Computed values

Within r2SCAN, AlGeO3 (P-31m, trigonal) is found to have an electronic dielectric constant of 3.30, an ionic permittivity of 4.56, a refractive index (RI) of 1.82, a refractive index anisotropy (Δn) of 0.091, an electronic zero-frequency reflectivity R(0) of 0.084 and an electronic polarizability of 6.04 Å³ per formula unit. Ca3Si2P4 (P2_1/c, monoclinic) was studied in HSE06, where its electronic dielectric constant equals 8.07, its refractive index (RI) equals 2.84, its refractive index anisotropy (Δn) equals 0.182, its electronic zero-frequency reflectivity R(0) equals 0.230 and its electronic polarizability equals 33.0 Å³ per formula unit.